Compound & Case & Method & Remark & Result \\
\hline
substrate-free HfO2 film with a thickness of 6 cation layers, cut parallel to the (100) plane of the polar Pca21 crystal & polar axis: c, supercell: 1×2 (51 Å²), surfaces: bare, defects per supercell: 1 Ca_Hf + 1 V_O, dopant position: second cation layer & r2SCAN on r2SCAN+rVV10 geometries & not checked against measurements; includes a move of the O vacancy to the surface & solution energy per Ca, taking up rock-salt CaO and giving off monoclinic HfO2 0.641 eV per Ca; change in the vacuum level difference across the slab relative to the undoped slab (surface closer to the dopants minus surface farther away) -0.16 eV \\
unsupported (101) nanosheet comprising 6 cationic layers of t-ZrO2 (P42/nmc) & indexing cell 3.6 × 3.6 × 5.2 Å, adsorbates: none, defects per 45 Å² cell: 1 Ca_Zr and 1 V_O, dopant location: middle layers & PBEsol on r2SCAN+rVV10 geometries & not checked against measurements; the doped film is only metastable; includes a rearrangement of a face & solution energy per Ca, taking up rock-salt CaO and giving off monoclinic ZrO2 0.083 eV per Ca; magnitude of the doping-induced change in the vacuum-level step 0.26 eV \\